Calculated properties

Calculations on a neutral Cu interstitial in ZnIrF6 (space group R-3) (32-atom cell) with r²SCAN yield a net spin moment of the cell of 3 μB and a largest spin moment on one atom of 0.523 μB. Calculations on the Li_i[0] defect in K2LiSb (space group Cmcm, #63) (32-atom cell) with RS-DDH (remark: doubtful) yield a net spin moment of the cell of 1 μB. Calculations on a neutral Pt vacancy in HfFe4Pt (space group F-43m) (24-atom cell) with MS-B86bl (remark: doubtful) yield a net spin moment of the cell of 37.18 μB. With optPBE-vdW, we obtain for the v_B[0] defect (site 1 of 2) in Cd3B2O6 (space group P-1, #2) (44-atom cell) a net spin moment of the cell of 1.001 μB and a largest spin moment on one atom of 0.355 μB. Calculations on the Sr_Y defect (site 2 of 3) in monoclinic yttrium sesquioxide (1 in 12) with r2SCAN+rVV10 yield a net spin moment of the cell of 1 μB and a largest spin moment on one atom of 0.500 μB. Calculations on the Y_Nb defect in monoclinic wolframite scandium orthoniobate (1 in 4) with PBEsol yield a net spin moment of the cell of 2 μB and a largest spin moment on one atom of 0.222 μB. With r2SCAN+rVV10, we obtain for the P_Te defect in Rb2ZnTe2 (space group Ibam, #72) (1 in 12) a net spin moment of the cell of 1 μB and a largest spin moment on one atom of 0.458 μB. With r²SCAN, we obtain for the Zn_V defect in α-divanadium pentoxide (1 in 8) a net spin moment of the cell of 3 μB and a largest spin moment on one atom of 1.680 μB.